Calculated properties

According to r2SCAN, an O atom (bonded to 2 In and 1 Ga; to 3 In and 1 Ga without the defect; 3.30 Å from the defect) at an O vacancy holding two H (charge +2; as one H on metal and a hydroxyl; the missing O was bonded to 2 In, 1 Ga and 1 Zn; nearest metals Zn at 2.0 Å, Ga at 2.1 Å, In at 2.6 Å, In at 2.7 Å and Ga at 3.3 Å) in low-density a-InGaZnO4 model with ρ = 4.75 g·cm⁻³ (remark: not checked against measurements; a learned potential made the glass; without the cell's charged background, about 0.2 eV higher per unit of positive charge; with the core hole its sign may differ) has an initial-state O 1s core-level shift (CLS) from the mean O binding energy in the defect-free film of -0.18 eV and an O 1s binding energy shift in the initial-state approximation, relative to the same atom without the defect of 0.07 eV.
According to harmonic transition-state theory on RPBE//rev-vdW-DF2, C2H4* → CH2CH* + H* on Ir(211) has a decadic logarithm of the forward rate coefficient in s⁻¹ at 200 °C of 10.6, a decadic logarithm of the forward rate coefficient in s⁻¹ at 300 °C of 11.0, a decadic logarithm of the forward rate coefficient in s⁻¹ at 400 °C of 11.3, a log10 of the reverse rate constant in s⁻¹ at 300 °C, per site at unit coverages of 7.2 and a reactive sticking coefficient at 300 °C (log10) of 0.0.
According to r2SCAN+SOC + Boltzmann transport with a constant mean free path, PdBi (space group P63/mmc) (r2SCAN structure) (remark: not checked against measurements) has a transverse Lorentz-force magnetoresistance Δρ/ρ (mean over three axes, B × MFP = 100 T nm) of 0.85 %, a transverse Lorentz-force magnetoresistance Δρ/ρ (mean over three axes, B × MFP = 1000 T nm) of 30 %, a longitudinal orbital MR (three-axis average, field × mean free path = 100 T nm) of 0.33 % and a longitudinal orbital MR (three-axis average, field × mean free path = 1000 T nm) of 11 %.
According to HSE06-D3//r2SCAN+rVV10, SiCl4 adsorbed on hydroxylated m-HfO2(-111), 2.3 terminal + 2.3 bridging OH nm⁻² (molecularly adsorbed at 0.76 per nm²) (remark: not checked against measurements; at best metastable, as a reacted form is lower in r2SCAN+rVV10) has an E_slab+ads − E_slab − E_ads,free of -1.50 eV.